Calculated properties

Crystal & System & Functional & Remark & Bond distance of the new Br–Al bond in the final state [Å] \\
\hline
fluorinated (0001)-oriented alpha-phase Al2O3, fluorine areal density 15.3×10¹⁴ cm⁻² & ligand transfer F* + BBr3 → Br* + BFBr2, which hands Br to a top Al atom (originally bonded to 3 O and 3 F), surface area of 1.37 nm² per cell & r2SCAN+rVV10 & a surface atom is also pulled from its site; the product has a lower form & 2.20 \\